Calculated properties

r²SCAN+rVV10 run on isolated Mn adatom on W(110) under 3% biaxial compressive strain (remark: not checked against measurements) finished: lowest-barrier direction's hop activation energy = 0.335 eV
RPBE on r²SCAN+rVV10 geometries run on short-circuited Cu(111)/Pca2_1-ZrO2(001)/Cu(111) heterostructure, film: 8 cation layers, single domain, electrodes: FCC Cu strained to film, interfaces: abrupt, polarization reference: cubic fluorite (remark: the same calculation in HSE06 missed its lab check) finished: n-type SBH (polarization into the interface) = 2.27 eV, EF − EV at the interface that the polarisation points towards = 1.67 eV
HSE06 on r²SCAN geometries run on amorphous Ga-Zn mixed oxide with a molar Ga-to-Zn ratio of 1:2, O atom (bonded to 4 Zn at 1.91 to 2.08 Å), no defects, quench #4 (remark: such values missed their lab check; a learned potential made the glass) finished: ¹⁷O quadrupolar coupling constant C_Q = -2.46 MHz
DD-r²SCAN run on wurtzite GaN in P63mc, Zn–vacancy defect pair (Zn(Ga)–V(N)), lowest-energy configuration for each charge state (remark: its two charges lie on unlike sites or axes; not checked against measurements) finished: (2+/0) transition level above the valence band = 1.07 eV, dε(+2/0)/dP, referenced to the VBM = -37 meV/GPa, pressure coefficient of the (+2/0) transition level relative to the conduction band, as depth below the CBM = 74 meV/GPa
r²SCAN-D4/SMD//B3LYP-D4 run on reaction of H3PO4 with YCl2(H2O)–OY(OH)2(H2O) (model compound for Y2O3) that cleaves the Y–O linkage in aqueous solution, 3 extra explicit H2O, [etchant] = 1 M, incoming ligand coordinates to the metal first (remark: this method missed its lab check; the metal has fewer neighbors than in many solids, so may react far more easily than its film; the metal may hold too few waters; ωB97M-V's barriers on metals are below measured ones; forms with a further bridge, which can be much lower, were left out) finished: per-bond log10 TST rate (rate in s⁻¹) for 1 M etchant at T = 25 °C = 5.6
rev-vdW-DF2 run on H loss from SiHN(CH2CH(CH3)(O))(CH3)2* to give SiN(CH2CH(CH3)(O))(CH3)2* + H* on the Ni(111) facet (remark: this method missed its lab check) finished: activation barrier relative to the adsorbed reactant = 0.30 eV
r²SCAN-D4//ωB97X-D3(BJ) run on gas-phase abstraction Ir(acac)3 + H → Ir(CH3C(O)CHC(CH2)O)(acac)2 + H2, acac: acetylacetonate (remark: the same calculation in ωB97M-V missed its lab check on activation energies) finished: activation enthalpy at 298 K relative to the separated reactants on the doublet surface = -5.3 kJ mol⁻¹
DD-r²SCAN run on bixbyite In2O3 in Ia-3, N–H defect pair (N(O)–H(i)), total magnetic moment 1 μB for q = +3 and 0 μB for q = +2, metastable configuration at q = +3 (remark: it has rearranged away from the named sites; one charge is never the lowest (negative U); the pair isn't bound at some charges; one vibration describes it poorly; the host also self-traps holes; such barriers missed their lab check, and real ones can be far lower) finished: ΔEb for hole capture, q = +2 (classical, from potential energy curves along the configuration coordinate) = 0.01 eV, Marcus activation energy for hole capture by the defect in charge state +2 = 0.01 eV
HSE06 run on C_O-H complex near the a-Al2O3/a-InGaZnO4 interface, in the amorphous InGaZnO4, 1.2 Å away from interface 1 (remark: one site in one model; a nearby site is lower; a lower state of another sort isn't counted; includes a wider rearrangement of the stack; an unsure charge correction; the passivant doesn't stay bonded at the defect; its depth differs with its charge; not checked against measurements) finished: energy released on binding a free H atom, with the defect in charge state +5 both before and after = 5.15 eV
HSE06 run on vacant oxygen site near the boundary between the Al2O3 overlayer and arsenic-terminated In0.5Ga0.5As(001), depth 1.8 Å into a-Al2O3 above interface 1, the upper In0.5Ga0.5As(001) face with As termination, bonded to 4 Al (remark: one site in one model; one charge is only metastable; the glass itself may hold the carrier; this method missed its lab check) finished: 0/-2 trap level above the valence band edge of amorphous Al2O3 = 5.06 eV, EC − Et (0/-2, a-Al2O3) = 0.37 eV, -1/-2 trap level above the In0.5Ga0.5As valence band edge = 0.90 eV, E_CBM(In0.5Ga0.5As) − ε(-1/-2) = -0.38 eV, -1/-2 trap level above the valence band edge of amorphous Al2O3 = 4.89 eV, EC − Et (-1/-2, a-Al2O3) = 0.54 eV
rev-vdW-DF2 run on Ru(0001)-(2×2)-O (hcp hollow, 1/4 ML), band of the rock of CH3 bonded to Si (the highest in wavenumber of 3 such; 3 modes per cell) at the reacting site after the step SiMe3(NMe2) → SiMe3* + NMe2*, lateral cell size 1.0 nm² (remark: such values missed their lab check in r2SCAN+rVV10; the product may have lower forms) finished: intensity-weighted harmonic frequency ΣI_iω_i/ΣI_i = 834 cm-1
r²SCAN run on HfO2 in Pca21, N on O's site, charge +2, at a 3-fold site of O, C1 symmetry, local vibrational mode: the only one, mainly a stretch of O-N finished: mode kinetic energy fraction on the defect N = 0.54, normalized kinetic energy distribution (KED) weight in the mode for a neighboring O atom 1.41 Å away from the defect's N = 0.45
HSE06 run on diamond-cubic Ge in Fd-3m, C–N defect pair (C(Ge)–N(Ge)), lowest-energy configuration for each charge state finished: trace of the relaxation volume tensor for q = -2, EF at the VBM = -13.0 Å^3, V_rel (q = -2, EF = CBM) = -29.4 Å^3, (dE_f/dε_∥)_min over orientations, (001) biaxial strain, tension positive, q = -2, EF = E_VBM = 4 meV/%, maximum dE_f/dε over defect orientations for biaxial tensile strain in the (001) plane, q = -2, EF at the VBM = 190 meV/%, lowest slope of formation energy vs. tensile strain among defect orientations, uniaxial stress along [110], charge -2, Fermi level at the valence band maximum = -43 meV/%, formation energy change per unit tensile strain under [110] uniaxial stress, highest value over orientations, q = -2, EF at the valence band maximum = 173 meV/%
r²SCAN+rVV10 on rev-vdW-DF2 geometries run on unmodified titanium (0001), ordered monolayer of the amine C10H6F17N (R-NH2 → RNH2*, R = 1H,1H,2H,2H-perfluorodecyl) (remark: not checked against measurements; r2SCAN+rVV10's magnetism here may be an artefact; a small difference, which magnifies errors; at one density or more, without spin, though the layer may be magnetic) finished: ΔE per added molecule (2.25 → 2.69 molecules/nm², ΔE < 0 favorable) = -2.7 eV, ΔE per added molecule (2.69 → 3.37 molecules/nm², ΔE < 0 favorable) = -1.7 eV
HSE06 run on zinc blende ZnS in F-43m, Sn substitutional on Zn, lowest-energy configuration for each charge state (remark: not checked against measurements) finished: ε(+2/+1) − E_VBM at ΔV/V = -1.5% (hydrostatic) = 1.618 eV, ε(+2/+1) − E_VBM at ΔV/V = +1.5% (hydrostatic) = 1.622 eV, Fermi level above EV at which the stable charge state changes between +2 and +1, with -2% biaxial strain in the (001) plane = 1.559 eV, Fermi level above EV at which the stable charge state changes between +2 and +1, with +2% biaxial strain in the (001) plane = 1.525 eV, (+2/+1) charge transition level above the VBM at -1% strain under uniaxial stress along [110] = 1.574 eV, (+2/+1) charge transition level above the VBM at +1% strain under uniaxial stress along [110] = 1.591 eV
r²SCAN run on Sn substituting for Nb in amorphous NbN, averaged over sites (remark: not checked against measurements; a learned potential made the glass; sites were chosen for an easy hop of the host's atom) finished: barrier to jump into a neighbouring Nb vacancy = 0.80 eV